crystal  space group  system  theory  remark  electron affinity χ [eV]
PtSSe  Cm  2D form, 2 layers  SCAN+rVV10  doubtful  4.74
SrIn2I4  C2/m  (001) face, 16.4 Å film  r²SCAN+D4  -  2.71
AsSe2  C2/m  2D form, 3 layers  rVV10  -  4.32
HfSSe  P21/m  sheet, 1 layer  r²SCAN+D3(BJ)  -  4.97
HfSnGe2O8  Cmmm  (010) face, 9.9 Å film  GGA-PBEsol  -  5.68
K2HgSnSe4  I-42m  (001) face, 10.4 Å film  LDA  -  5.47
SrAuAs  P-6m2  (11-20) face, 8.8 Å film  r²SCAN  -  3.33
Rb2OsCl4Br2  I4/mmm  (101) surface, 11.6 Å film  HSE  doubtful: this k-mesh is coarse for a metal  4.63
MnS2  -  Fe_Mn in a sheet, 25% Fe  HSEsol  doubtful: the cells may be in different spin or electronic states, so their differences needn't come from the stated change  5.63
SnZnSSe  -  2D form  r²SCAN  doubtful  3.82
Ti2TeSe6  -  2D form  mBEEF  -  5.36
GaS  Pnnm  (100) surface, 10.4 Å film  HSE  -  3.77
Y2Se3  R-3c  (10-11) face, 8.8 Å film  LDA  -  4.71
Sn2SSe3  P2/m  sheet, 2 layers  vdW-DF-C09  -  5.36
WMoS3Se  C2/m  sheet, 3 layers  r²SCAN+D3(BJ)  doubtful  4.01
Sr2TiO3F2  P4/nmm  (100) face, 9.4 Å film  HSE12s  -  1.89